| compound | space group | system | method | remark | result |
|---|---|---|---|---|---|
| wurtzite GaN with Mg on 6.25% of the cation sites and Mo on 2.08% of the cation sites | - | stress-free, one quasi-random Ga44Mg3MoN48 cell, lowest unconstrained path found for polarization reversal in 48 formula units | GGA-PBEsol | not checked against measurements | polarisation switching barrier 100.4 meV per formula unit |
| β-Si3N4 | #176 | Rh(Si), q = -2, S = 3/2, approximate Cs symmetry | r2SCAN on HSE06 geometries | - | N↑ − N↓ summed over all N atoms 0.82 electrons; N↑ − N↓ summed over all Rh atoms 2.02 electrons; N↑ − N↓ summed over all Si atoms 0.17 electrons |
| cubic ordered InAs0.25P0.75 | #215 | Fe(i), alloy with ordered site occupancies | r2SCAN+rVV10 with HSE06 band edges | a lower state may be missing; unreliable, as a larger cell changes the relaxation energy greatly | Franck–Condon relaxation energy on electron trapping by the +2 charge state 0.24 eV; average phonon energy for electron capture in charge state +2 15 meV |
| 4H-SiC | - | S(C)-S(C) associate, 4H polytype, charge 0, on the C site with 4 Si at 1.89 Å and the C site with 4 Si at 1.88 to 1.90 Å, atom: S with 4 Si at 2.12 to 2.43 Å, part of the defect | HSE06 ΔSCF on r2SCAN geometries | such values missed their lab check, which had only other elements | S 2p XPS chemical shift vs. S on the C site (q = +2) -1.54 eV |
| CH2C(O)CHCC on the (100) surface of rhodium | - | - | RPBE//rev-vdW-DF2 | the same calculation in rev-vdW-DF2 missed its lab check | ΔEf (vs. CH4(g), H2O(g), H2(g)) 7.00 eV |
| breaking of the Si-N bond of the SiN_x model cluster Si(NH2)2F-NHSiH3 by the H3PO4/H3O⁺ pair in water | - | microsolvated by 3 additional H2O, c(preassociated etchant) = 1 mol/L, associative path | PBE0-D3(BJ)/SMD//B3LYP-D4 | this method missed its lab check | Gibbs free energy of the fourth transition state (H transfer) relative to the separated reactants at 25 °C -77.4 kJ/mol; ΔG‡ of the Si-N bond-breaking transition state TS6 with respect to the separated reactants at 25 °C -78.2 kJ/mol |
| gaseous Zn(OH)(dmap) | - | name: (1-dimethylamino-2-propoxo)(hydroxo)zinc | binary-encounter-Bethe (BEB) theory on G0W0 levels//ωB97X-D3(BJ) | not checked against measurements | total ionization cross section at an incident electron energy of 10 eV 0.121 Å²; total ionization cross section at an incident electron energy of 12 eV 0.817 Å²; total ionization cross section at an incident electron energy of 15 eV 2.64 Å²; total ionization cross section at an incident electron energy of 20 eV 6.99 Å²; total ionization cross section at an incident electron energy of 30 eV 13.8 Å²; total ionization cross section at an incident electron energy of 50 eV 20.2 Å² |
| gas-phase ion-pair formation e⁻ + La(iPr-fmd)3 → La(iPr-fmd)2⁺ + iPr-fmd⁻ + e⁻ | - | iPr-fmd: N,N'-diisopropylformamidinato | r2SCAN-D4//ωB97X-D3(BJ) | not checked against measurements | thermochemical threshold at 0 K 6.85 eV |
| a-In–Ga–Zn–O with cation ratio In:Ga:Zn = 2:1:3 | - | Zn atom (bonded to 3 O; 3.80 Å from the defect) at an O vacancy holding one H (charge +1; as H on metal; the missing O was bonded to 3 In and 1 Zn; nearest metals In at 2.0 Å, In at 2.1 Å, Zn at 2.5 Å, In at 2.6 Å and Zn at 3.2 Å) | r²SCAN | such values missed their lab check; a learned potential made the glass | zinc-67 quadrupolar coupling C_Q 50.8 MHz; EFG tensor asymmetry 0.71 |
| [Ge(C2H3O2)(C2H4O2)(OH)3] = [Ge(C2H3O2)2(OH)3]⁻ + H⁺ in aqueous solution | - | ligand, in any protonation state: acetate | PBE0-D3(BJ)/SMD//B3LYP-D4 with 12 explicit outer waters | the same calculation in ωB97M-V/SMD missed its lab check; the method's mean absolute error on like measurements is 2.2 log units | pKa (25 °C) 0.5 |
| bare (10-10) face of AlN | - | F atom (in BF2; bonded to B) of reacted BF3 (split into BF2 (on Al and N) and F (on Al)), surface coverage 1.08 nm⁻² | PBEsol ΔSCF on r2SCAN+rVV10 geometries | not checked against measurements; other products may be lower | F 1s binding energy shift relative to F bonded to B in gas-phase BF3 -2.27 eV |
| a-In–Ga–Zn–O with cation ratio In:Ga:Zn = 2:1:1 | - | Ga atom (with a share of the trapped electrons; neighbours O at 1.96, 2.00, 2.03 and 2.22 Å; nearest metal Ga at 2.48 Å; 1.63 Å from the defect) at an O vacancy holding one H (charge -1; as H on metal; the missing O was bonded to 1 In, 2 Ga and 1 Zn; nearest metals Ga at 1.6 Å, Ga at 1.6 Å, Zn at 2.1 Å, In at 2.1 Å and In at 3.7 Å) | HSE06 ΔSCF on r2SCAN geometries | not checked against measurements; a learned potential made the glass; it may ionize in a larger cell; metals trap two of the electrons, and in HSE06 such forms are almost never as stable as charge +1; without the cell's charged background, about 0.2 eV higher per unit of positive charge | core-electron binding energy shift ΔCEBE of Ga 2p from the Ga mean in the defect-free film -0.18 eV |
| the reaction IrCp(CO)2* → IrCp(CO)* + CO* on Ir(111) precovered with 3.7 NH per nm² | - | 1.61 nm² cell | harmonic transition-state theory on rev-vdW-DF2 | this method missed its lab check on clean surfaces' barriers; an adsorbate's ring lies on the surface, and has nearly left its metal; the layer has a lower arrangement that the search missed; the search may have missed a lower arrangement of the layer; may be too fast, as any rise to the separated fragments isn't counted | log10(kf/s⁻¹) at 200 °C 8.1; log10(kf/s⁻¹) at 300 °C 9.0; log10(kf/s⁻¹) at 400 °C 9.6 |
| amorphous oxide of In and Ga in the atomic ratio 3:1 | - | O atom (bonded to 3 In; 3.18 Å from the defect) at an O vacancy holding one H (charge +1; as H on metal; the missing O was bonded to 3 In and 1 Ga; nearest metals In at 2.0 Å, In at 2.1 Å, Ga at 2.1 Å, In at 2.7 Å and Ga at 3.7 Å) | r²SCAN | not checked against measurements; a learned potential made the glass; without the cell's charged background, about 0.2 eV higher per unit of positive charge; with the core hole its sign may differ | initial-state chemical shift of the O 1s binding energy from its mean in the defect-free film -0.49 eV; initial-state ΔBE(O 1s) vs. the same atom without the defect 0.05 eV |
| Cl loss from SiClF2* to give SiF2* and Cl* on the Si-terminated (210) facet of HfSi (axis convention b < c < a) | - | - | harmonic transition-state theory on rev-vdW-DF2 | this method missed its lab check on barriers | log10(kf/s⁻¹) at 200 °C 12.1; log10(kf/s⁻¹) at 300 °C 12.2; log10(kf/s⁻¹) at 400 °C 12.3; log₁₀(k_−1/s⁻¹), reverse step, per site with θ = 1 for each reacting adsorbate, T = 300 °C 11.3 |
| cubic Y2O3 | Ia-3 | Ca on Y's site next to Ca on Y's site, charge -1, spin 1/2, on the Y site with 6 O at a mean 2.28 Å and the Y site with 6 O at a mean 2.28 Å, about C1 symmetry, nucleus: Ca with 6 O at 2.24 to 2.63 Å, part of the defect, 2.63 Å from the atom with the most spin | PBEsol on HSE06 geometries | this charge is never the stable one; the isotropic part lacks core polarization | a_iso for calcium-43 3.68 MHz; anisotropic ⁴³Ca hyperfine constant b (A∥ = a + 2b) -0.56 MHz |
| theta-Al2O3 | - | H(i)-V(Al) associate, charge 0, spin 1, on the Al site with 4 O at a mean 1.77 Å, about C1 symmetry, nucleus: O with 4 Al at 1.80 to 2.03 Å, 2.64 Å from the atom with the most spin | PBEsol on HSE06 geometries | - | a_iso(¹⁷O) -2.23 MHz; ¹⁷O anisotropic HFCC A_aniso (A∥ = A_iso + 2A_aniso) -3.81 MHz; ¹⁷O NQCC -0.88 MHz; Voronoi spin population of the atom 0.044 electrons |
| bixbyite In2O3 | Ia-3 | N on O's site next to Zn on In's site, charge +2, spin 1, on the In site with 6 O at a mean 2.19 Å, about C1 symmetry, nucleus: In with 5 O at 2.09 to 2.18 Å, 2.68 Å from the atom with the most spin | PBEsol on HSE06 geometries | - | quadrupolar coupling constant CQ of ¹¹⁵In 283 MHz; Voronoi spin population of the atom 0.020 electrons |
| pristine GaAs(110) after adsorption of 8.9 HBr/nm² | - | 1.35 nm^2 surface supercell | r2SCAN+rVV10 | a rebuilt layer, which a real surface needn't reach; from a provisional projection | mean ICOHP for Br-Ga pairs where the added Br binds to 1 Ga -6.05 eV; mean ICOBI per Br–Ga bond, added Br with 1 Ga neighbors 0.90 |
| HfZrO4 | Pc | Al on Hf's site next to Sc on Hf's site, polar orthorhombic phase, Hf and Zr in alternate (001) planes, charge -1, spin 1/2, about C1 symmetry, nucleus: Hf with 7 O at 2.05 to 2.25 Å, 3.65 Å from the atom with the most spin | HSE06 | this charge is never the stable one; the isotropic part lacks core polarization | isotropic component of the ¹⁷⁷Hf hyperfine tensor -6.31 MHz; axial part (A∥ − A_iso)/2 of the ¹⁷⁷Hf hyperfine tensor 0.25 MHz |
| a-In–Ga–Zn–O with cation ratio In:Ga:Zn = 1:4:1 | - | O atom (bonded to 1 In, 1 Ga and 1 Zn; to 1 In, 1 Ga and 2 Zn without the defect; 1.99 Å from the defect) at an O vacancy (charge +2; the missing O was bonded to 1 In and 3 Ga; nearest metals Ga at 2.1 Å, Ga at 2.2 Å, Ga at 2.3 Å, In at 2.5 Å and Ga at 3.1 Å) | HSE06 on r2SCAN geometries | such values missed their lab check; a learned potential made the glass; includes a lasting rearrangement of the glass | nuclear quadrupole coupling constant C_Q of ¹⁷O 5.43 MHz |
| the reaction Zr(CH3O)(CH3)* → Zr(CH3O)* + CH3* on Al-terminated D023-ZrAl3(110) | - | - | harmonic transition-state theory on r2SCAN+rVV10//rev-vdW-DF2 | the same calculation in rev-vdW-DF2 missed its lab check on barriers; the saddle has no imaginary mode on a rigid slab | log10(kf/s⁻¹) at 200 °C 3.5; log10(kf/s⁻¹) at 300 °C 5.2; log10(kf/s⁻¹) at 400 °C 6.4; log₁₀(k_−1/s⁻¹), reverse step, per site with θ = 1 for each reacting adsorbate, T = 300 °C 7.6 |
| the reaction CH2CH* → CH2C* + H* on Al/Cu-terminated η2-CuAl(001) (axes b < c < a) | - | - | harmonic transition-state theory on r2SCAN+rVV10//rev-vdW-DF2 | the same calculation in rev-vdW-DF2 missed its lab check on barriers | log10(kf/s⁻¹) at 200 °C 0.3; log10(kf/s⁻¹) at 300 °C 2.6; log10(kf/s⁻¹) at 400 °C 4.3; log₁₀(k_−1/s⁻¹), reverse step, per site with θ = 1 for each reacting adsorbate, T = 300 °C 6.7 |
| (10-14)-oriented MgCl2 surface | - | reaction Mg* + 2 Cl* + 2 CNCH3(g) → Mg vacancy + MgCl2(CNCH3)2(g) at a top Mg atom (originally bonded to 5 Cl), 1.56 nm^2 surface supercell | RPBE//r2SCAN+rVV10 | not checked against measurements | overall reaction energy per atom removed 0.48 eV |